formula  symmetry  system  theory  result
Ti3CN2  Cmcm  (110) surface, 8.0 Å film  r2SCAN  nearest-neighbor distance averaged over all atoms 2.000 angstrom; extent of the slab's atomic coordinates along the surface normal 7.503 angstrom; shortest interatomic distance 1.919 angstrom
PtSSe  P-3m1, No. 164  isolated sheet, 1-layer slab  r2SCAN+D3(BJ)  nearest-neighbor distance averaged over all atoms 2.437 angstrom; thickness excluding van der Waals radii 2.574 angstrom; lattice constant a 3.605 angstrom
WMo3ReS10  Cm, No. 8  isolated sheet, 1-layer slab  r2SCAN+D3(BJ)  nearest-neighbor distance averaged over all atoms 2.392 angstrom; thickness excluding van der Waals radii 3.095 angstrom; lattice constant a 3.216 angstrom; unit cell dimension b 27.51 angstrom
TbSeO3Cl  Pnma  (010) surface, 7.0 Å film  PBEsol  nearest-neighbor distance averaged over all atoms 1.961 angstrom; extent of the slab's atomic coordinates along the surface normal 6.038 angstrom; shortest interatomic distance 1.696 angstrom
La3NTeSe  P2_1/m, No. 11  (010) surface plane, film thickness 8.4 Å  r2SCAN  nearest-neighbor distance averaged over all atoms 2.627 angstrom; extent of the slab's atomic coordinates along the surface normal 6.572 angstrom; shortest interatomic distance 2.135 angstrom
LaIrRhSb2  P4/nmm, No. 129  (100) surface plane, film thickness 4.6 Å  r2SCAN  nearest-neighbor distance averaged over all atoms 2.575 angstrom; extent of the slab's atomic coordinates along the surface normal 3.396 angstrom; shortest interatomic distance 2.557 angstrom
Rb2NiCl5  I4mm, No. 107  (100) surface plane, film thickness 7.0 Å  HSE06  nearest-neighbor distance averaged over all atoms 2.511 angstrom; extent of the slab's atomic coordinates along the surface normal 6.351 angstrom; shortest interatomic distance 2.195 angstrom
Sr2AsCl  R-3m, No. 166  (11-20) surface plane, film thickness 8.9 Å  HSE06  nearest-neighbor distance averaged over all atoms 2.967 angstrom; extent of the slab's atomic coordinates along the surface normal 6.999 angstrom; shortest interatomic distance 2.948 angstrom
In4GaP2As3  C2, No. 5  (100) surface plane, film thickness 14.0 Å  r2SCAN  nearest-neighbor distance averaged over all atoms 2.524 angstrom; extent of the slab's atomic coordinates along the surface normal 13.26 angstrom; shortest interatomic distance 2.390 angstrom
Cs2UO4  I4/mmm  (100) surface, 4.4 Å film  HSE06  nearest-neighbor distance averaged over all atoms 2.280 angstrom; extent of the slab's atomic coordinates along the surface normal 2.642 angstrom; shortest interatomic distance 1.870 angstrom
Sr2MgBi2  Cmc2_1, No. 36  (100) surface plane, film thickness 7.3 Å  HSE06  nearest-neighbor distance averaged over all atoms 3.065 angstrom; extent of the slab's atomic coordinates along the surface normal 5.418 angstrom; shortest interatomic distance 2.861 angstrom
SrCuGaN  P4/nmm, No. 129  (100) surface plane, film thickness 7.5 Å  r2SCAN  nearest-neighbor distance averaged over all atoms 2.127 angstrom; extent of the slab's atomic coordinates along the surface normal 5.848 angstrom; shortest interatomic distance 1.792 angstrom
CaC6  R-3m  (10-10) surface, 6.2 Å film  r2SCAN  nearest-neighbor distance averaged over all atoms 1.558 angstrom; extent of the slab's atomic coordinates along the surface normal 6.386 angstrom; shortest interatomic distance 1.289 angstrom
CuSnBiTe3  P2_1/m, No. 11  (010) surface plane, film thickness 8.5 Å  PBEsol  nearest-neighbor distance averaged over all atoms 2.743 angstrom; extent of the slab's atomic coordinates along the surface normal 6.760 angstrom; shortest interatomic distance 2.507 angstrom
kotulskite (PdTe)  -  (11-20) surface plane, film thickness 10.4 Å  r2SCAN  nearest-neighbor distance averaged over all atoms 2.703 angstrom; extent of the slab's atomic coordinates along the surface normal 8.328 angstrom; shortest interatomic distance 2.663 angstrom
Nb3Si2  P4/mbm, No. 127  (100) surface plane, film thickness 10.1 Å  r2SCAN  nearest-neighbor distance averaged over all atoms 2.535 angstrom; extent of the slab's atomic coordinates along the surface normal 8.579 angstrom; shortest interatomic distance 2.421 angstrom
Nb2Mo3S7Se3  Cm, No. 8  isolated sheet, 1-layer slab  r2SCAN+D3(BJ)  nearest-neighbor distance averaged over all atoms 2.444 angstrom; thickness excluding van der Waals radii 3.327 angstrom; lattice constant a 3.279 angstrom; unit cell dimension b 28.42 angstrom
TiMnCoGe  F-43m, No. 216  (110) surface plane, film thickness 8.1 Å  PBEsol  nearest-neighbor distance averaged over all atoms 2.430 angstrom; extent of the slab's atomic coordinates along the surface normal 6.318 angstrom; shortest interatomic distance 2.371 angstrom
NiB  Pnma, No. 62  (110) surface plane, film thickness 7.8 Å  r2SCAN  nearest-neighbor distance averaged over all atoms 1.907 angstrom; extent of the slab's atomic coordinates along the surface normal 6.949 angstrom; shortest interatomic distance 1.705 angstrom
Pd7Cu5  -  (100) surface slab, approximately 7 Å in thickness, {10-10}-oriented in the parent hexagonal frame, lithium in place of the outermost copper  PBEsol  nearest-neighbor distance averaged over all atoms 2.536 angstrom; thickness excluding van der Waals radii 6.364 angstrom; separation between a replacement atom and the closest atom in the rest of the thin film 2.592 angstrom
CrFe3Sb4  P-3m1  (10-10) surface, 10.2 Å film  PBEsol  nearest-neighbor distance averaged over all atoms 2.528 angstrom; extent of the slab's atomic coordinates along the surface normal 9.054 angstrom; shortest interatomic distance 2.401 angstrom
Fe5B2  Cmmm, No. 65  (100) surface plane, film thickness 4.3 Å  r2SCAN  nearest-neighbor distance averaged over all atoms 2.060 angstrom; extent of the slab's atomic coordinates along the surface normal 2.898 angstrom; shortest interatomic distance 1.765 angstrom
InGaAlAs3  P3m1  (11-20) surface, 8.2 Å film  HSE06  nearest-neighbor distance averaged over all atoms 2.467 angstrom; extent of the slab's atomic coordinates along the surface normal 7.053 angstrom; shortest interatomic distance 2.423 angstrom
CsLiSeO4  F-43m, No. 216  (110) surface plane, film thickness 8.6 Å  HSE06  nearest-neighbor distance averaged over all atoms 1.871 angstrom; extent of the slab's atomic coordinates along the surface normal 8.125 angstrom; shortest interatomic distance 1.614 angstrom